Simulation summary

compound  symmetry  method  remark  result  measured
Ba3GeS4  Pm-3m  MACE-MPA-0 (machine-learned potential)  -  Voigt–Reuss–Hill shear modulus 24.97 GPa; E_Hill 63.50 GPa; C11 102.1 GPa; C12 18.45 GPa; C44 17.44 GPa; Poisson's ratio (Voigt–Reuss–Hill average) 0.272  -
vacancy-ordered double perovskite Cs2SnCl6  Fm-3m  LDA  -  Voigt–Reuss–Hill shear modulus 10.70 GPa; E_Hill 27.45 GPa; C11 30.79 GPa; C12 16.10 GPa; C44 13.78 GPa  -
Sr2ScNbO6  Amm2  MACE-MPA-0 (machine-learned potential)  -  Voigt–Reuss–Hill shear modulus 58.86 GPa; E_Hill 152.3 GPa; Poisson's ratio (Voigt–Reuss–Hill average) 0.294; vL (polycrystal) 6.433 km/s; polycrystalline shear wave velocity 3.477 km/s; Debye temperature from elastic constants 479.9 K  -
Ta2MoSi6  Immm  PET-OMat-S (machine-learned potential)  -  Voigt–Reuss–Hill shear modulus 135.4 GPa; E_Hill 326.1 GPa; Poisson's ratio (Voigt–Reuss–Hill average) 0.204; vL (polycrystal) 6.728 km/s; polycrystalline shear wave velocity 4.103 km/s; Debye temperature from elastic constants 555.0 K  -
BaSrAsI  R3m  PET-OMAD-S (machine-learned potential)  -  Voigt–Reuss–Hill shear modulus 14.28 GPa; E_Hill 35.99 GPa; C11 48.04 GPa; C12 14.14 GPa; C13 16.79 GPa; C33 35.38 GPa  -
GaAlSe3  C2/m  PET-MAD-S 1.6 (machine-learned potential)  -  Voigt–Reuss–Hill shear modulus 33.15 GPa; E_Hill 84.85 GPa; Poisson's ratio (Voigt–Reuss–Hill average) 0.280; vL (polycrystal) 4.687 km/s; polycrystalline shear wave velocity 2.592 km/s; Debye temperature from elastic constants 304.8 K  -
MoP2  C2/m  SevenNet-0 (machine-learned potential)  -  Voigt–Reuss–Hill shear modulus 44.75 GPa; E_Hill 123.7 GPa; Poisson's ratio (Voigt–Reuss–Hill average) 0.382; vL (polycrystal) 6.268 km/s; polycrystalline shear wave velocity 2.742 km/s; Debye temperature from elastic constants 376.5 K  -
Mn5CuSe6  R-3  MACE-MPA-0 (machine-learned potential)  not the ground state  Voigt–Reuss–Hill shear modulus 19.29 GPa; E_Hill 51.95 GPa; C11 84.79 GPa; C12 47.68 GPa; C13 37.00 GPa; C33 94.31 GPa  -
ScF3  Pm-3m  PET-MAD-S 1.6 (machine-learned potential)  -  Voigt–Reuss–Hill shear modulus 42.37 GPa; E_Hill 110.7 GPa; C11 246.6 GPa; C12 19.57 GPa; C44 18.71 GPa; Poisson's ratio (Voigt–Reuss–Hill average) 0.306  -
Ge9Si  I-4m2  PET-OMAD-S (machine-learned potential)  -  Voigt–Reuss–Hill shear modulus 41.21 GPa; E_Hill 102.6 GPa; C11 128.1 GPa; C12 26.42 GPa; C13 46.89 GPa; C33 105.4 GPa  -
calcite-type GaBO3  -  PBE  -  Voigt–Reuss–Hill shear modulus 98.52 GPa; E_Hill 250.8 GPa; C11 390.6 GPa; C12 148.4 GPa; C13 93.57 GPa  -
SnGeSSe3  P3m1  PET-MAD-S 1.6+D3(BJ) (machine-learned potential)  -  Voigt–Reuss–Hill shear modulus 17.51 GPa; E_Hill 45.76 GPa; C11 107.6 GPa; C12 51.81 GPa; C13 13.09 GPa; C33 41.41 GPa  -
Mg4GeSiO8  I-4  rigid-ion Morse (force field)  -  Voigt–Reuss–Hill shear modulus 33.19 GPa; E_Hill 90.67 GPa; C11 127.3 GPa; C12 90.58 GPa; C13 113.1 GPa; C33 167.1 GPa  -
InAl2AsBi2  Cm  PBE  -  Voigt–Reuss–Hill shear modulus 22.43 GPa; E_Hill 57.07 GPa; Poisson's ratio (Voigt–Reuss–Hill average) 0.272; vL (polycrystal) 3.519 km/s; polycrystalline shear wave velocity 1.968 km/s; Debye temperature from elastic constants 206.3 K  -
hexagonal WO3  P6/mmm  PBEsol  -  Voigt–Reuss–Hill shear modulus 116.3 GPa; E_Hill 288.6 GPa; energy per atom referenced to the Pm-3m structure 0.16 meV atom⁻¹  -
InSc3O6  R-3  MACE-MPA-0 (machine-learned potential)  -  Voigt–Reuss–Hill shear modulus 75.74 GPa; E_Hill 196.9 GPa; C11 282.3 GPa; C12 133.3 GPa; C13 105.1 GPa; C33 237.3 GPa  -
SrZrO3  P4/mbm  rigid-ion Morse (force field)  -  Voigt–Reuss–Hill shear modulus 98.87 GPa; E_Hill 246.7 GPa; energy per atom referenced to the Pnma structure 6.22 meV atom⁻¹; Poisson's ratio (Voigt–Reuss–Hill average) 0.248; vL (polycrystal) 7.433 km/s; polycrystalline shear wave velocity 4.305 km/s  SrZrO3 (Pnma): Poisson's ratio 0.25; SrZrO3 (perovskite, Pnma): Young's modulus 169.5 GPa (ceramic, pressureless sintered, nanoindentation)
SnWO5  Cm  PBEsol  -  Voigt–Reuss–Hill shear modulus 62.82 GPa; E_Hill 162.6 GPa; Poisson's ratio (Voigt–Reuss–Hill average) 0.294; vL (polycrystal) 5.498 km/s; polycrystalline shear wave velocity 2.970 km/s  -
InAlN2  R-3m  LDA  -  Voigt–Reuss–Hill shear modulus 139.7 GPa; E_Hill 346.5 GPa; C11 422.4 GPa; C12 140.7 GPa; C13 96.73 GPa  -
Cu2GaAlTe4  I-4  PET-OMat-S+D3(BJ) (machine-learned potential)  -  Voigt–Reuss–Hill shear modulus 23.47 GPa; E_Hill 61.82 GPa; C11 75.39 GPa; C12 47.09 GPa; C13 46.88 GPa; C33 74.87 GPa  -
Mn2NiAgSb2  R3m  PET-OMat-S (machine-learned potential)  -  Voigt–Reuss–Hill shear modulus 25.32 GPa; E_Hill 69.00 GPa; C11 116.2 GPa; C12 68.97 GPa; C13 63.33 GPa; C33 129.8 GPa  -
TiSiO4  I-4  rigid-ion Morse (force field)  -  Voigt–Reuss–Hill shear modulus 34.39 GPa; E_Hill 93.32 GPa; Poisson's ratio (Voigt–Reuss–Hill average) 0.357; vL (polycrystal) 8.934 km/s; polycrystalline shear wave velocity 4.216 km/s; Debye temperature from elastic constants 520.2 K  -
GeSi7C7Sn  P3m1  GFN1-xTB (tight binding)  -  Voigt–Reuss–Hill shear modulus 93.41 GPa; E_Hill 237.4 GPa; C11 316.1 GPa; C12 92.19 GPa; C13 91.90 GPa; C33 372.7 GPa  -
KSnSb  P63mc  r²SCAN  -  Voigt–Reuss–Hill shear modulus 15.01 GPa; E_Hill 37.27 GPa; C11 49.69 GPa; C12 15.71 GPa; C13 13.99 GPa  -
CdHgTe2  P-4m2  PBEsol  doubtful  Voigt–Reuss–Hill shear modulus 12.47 GPa; E_Hill 34.02 GPa; C11 62.30 GPa; C12 26.37 GPa; C13 36.70 GPa; C33 51.36 GPa  -
Co2NBr  P3m1  PET-OMat-S (machine-learned potential)  -  Voigt–Reuss–Hill shear modulus 28.02 GPa; E_Hill 70.71 GPa; C11 133.9 GPa; C12 75.00 GPa; C13 15.62 GPa; C33 49.28 GPa  -
CuScSSe  Pmm2  PET-MAD-S 1.6 (machine-learned potential)  -  Voigt–Reuss–Hill shear modulus 12.80 GPa; E_Hill 36.15 GPa; Poisson's ratio (Voigt–Reuss–Hill average) 0.412; vL (polycrystal) 4.588 km/s; polycrystalline shear wave velocity 1.775 km/s; Debye temperature from elastic constants 212.5 K  -
Au2ZnO4  I41/amd  MACE-MPA-0 (machine-learned potential)  -  Voigt–Reuss–Hill shear modulus 24.03 GPa; E_Hill 63.79 GPa; C11 177.0 GPa; C12 46.85 GPa; C13 36.73 GPa; C33 54.19 GPa  -
SnSi3Ge4  P-43m  PBEsol  -  Voigt–Reuss–Hill shear modulus 47.52 GPa; E_Hill 117.1 GPa; C11 120.0 GPa; C12 49.17 GPa; C44 57.88 GPa  -
Sr3Pt2O7  C2/m  MACE-MPA-0 (machine-learned potential)  -  Voigt–Reuss–Hill shear modulus 49.08 GPa; E_Hill 129.8 GPa; Poisson's ratio (Voigt–Reuss–Hill average) 0.322; vL (polycrystal) 4.980 km/s; polycrystalline shear wave velocity 2.551 km/s; Debye temperature from elastic constants 352.7 K  -
tetragonal FeTe  P4/nmm  r²SCAN+rVV10  doubtful: the cells may be in different spin or electronic states, so their differences needn't come from the stated change  Voigt–Reuss–Hill shear modulus 17.82 GPa; E_Hill 45.25 GPa; C11 66.52 GPa; C12 46.77 GPa; C13 24.57 GPa; C33 26.62 GPa  -
IrAgO3  Fd-3m  MACE-MPA-0 (machine-learned potential)  -  Voigt–Reuss–Hill shear modulus 49.71 GPa; E_Hill 130.3 GPa; C11 160.6 GPa; C12 92.00 GPa; C44 63.79 GPa; Poisson's ratio (Voigt–Reuss–Hill average) 0.311  -